| crystal | space group | theory | remark | result |
|---|---|---|---|---|
| Ba2SiGeO6 | P21 | MS0 | doubtful: it includes the strain energy of another functional's geometry | E$_f$ -2.82 eV per atom |
| HfZrTiSe$_6$ | P3m1, no. 156 | rVV10 | without LO-TO splitting | highest Γ-point phonon frequency 257 cm^-1 |